Compound  Space group  System  Method  Result
Cu2 Sn1 Te3  Cm  -  mBEEF  N(E) within ~0.4 eV of E_F 0.180 states/eV per atom
Bi3 In3 Zr10  P-62m  neutral Zr-on-Bi antisite (Zr_Bi), cell size N_atoms = 32  GGA-PBEsol  N(E) within ~0.4 eV of E_F 0.773 states/eV per atom
C1 In1 N1 Zr3  P-3m1  neutral N vacancy defect (Vac_N), cell size N_atoms = 36  GGA-PBEsol  N(E) within ~0.4 eV of E_F 0.386 states/eV per atom
Ni2 Pd1 Pt1 Si2  P21/m  -  N12  N(E) within ~0.4 eV of E_F 0.197 states/eV per atom
Bi1 Mg3 Rh3  R-3m  As-for-Bi substitution (As_Bi), sublattice concentration 1/4  r²SCAN  N(E) within ~0.4 eV of E_F 0.408 states/eV per atom
Au1 Ir2 Zn3  P4/mmm  -  HSE  N(E) within ~0.4 eV of E_F 0.205 states/eV per atom
Ni1 Pd1 Ta1 Te3  P21/m  -  r2SCAN+D3(BJ)  N(E) within ~0.4 eV of E_F 0.443 states/eV per atom
In1 Mn8 Nb3  P3m1  Ta-for-Nb substitution (Ta_Nb) (next to 1 In, 12 Mn and 3 Nb), sublattice concentration 1/9  GGA-PBEsol  N(E) within ~0.4 eV of E_F 1.252 states/eV per atom; spin polarisation of the electronic states near the Fermi level 0.84 %; largest local spin magnetic moment μ_spin 0.526 μ_B